Simulation summary

Crystal & Space group & Case & Theory & Remark & Result \\
\hline
Fe3Pt & #166 & silver replacing platinum (Ag(Pt)), substituted fraction x = 1/8 & PET-OMat-S (machine-learned potential) & - & substitution energy 1.52 eV \\
Mg2PdZn5 & #139 & manganese replacing magnesium (Mn(Mg)), substituted fraction x = 1/8 & r2SCAN & doubtful & total magnetization of the cell 3.345 μB \\
Ca6HfS8 & #225 & - & PBEsol & - & calculated width of the largest electronic gap close to EF 2.106 eV; calculated electronic gap between occupied and empty levels 2.106 eV \\
triclinic Au$_2$ORb$_4$ & P$\bar{1}$ & K on the Rb site (16-fold site), 1 in 20 & HSE06 & - & calculated width of the largest electronic gap close to EF 1.536 eV; calculated electronic gap between occupied and empty levels 1.536 eV \\